Compound  Symmetry  Theory  Result
Ni2RhPt3  P4/mmm  r2SCAN meta-GGA  electrons per atom (filled shells, Ni 3d) 8.7; band centre from the Fermi level (filled shells, Ni 3d) -2.08 eV; electrons per atom (filled shells, Rh 4d) 8.2; band centre from the Fermi level (filled shells, Rh 4d) -2.72 eV; electrons per atom (filled shells, Pt 5d) 9.0; band centre from the Fermi level (filled shells, Pt 5d) -3.69 eV
MgInGaF₆  P312  r2SCAN meta-GGA  mean Bader charge (Mg) 1.79 e; mean Bader charge (In) 0.99 e; mean Bader charge (Ga) 2.18 e; mean Bader charge (F) -0.83 e
BaBe₂N₂  I4/mcm  r2SCAN meta-GGA  quadrupole coupling size (Be) 1.61 MHz; highest NQR line (Be) 0.805 MHz; field gradient Vzz (N) 3.39 ×10²¹ V/m²; field gradient's asymmetry (N) 0.45; quadrupole coupling size (N) 1.68 MHz; highest NQR line (N) 1.45 MHz
WIr₈  I4/mmm  r2SCAN meta-GGA  calculated band gap with spin-orbit coupling 0.00 eV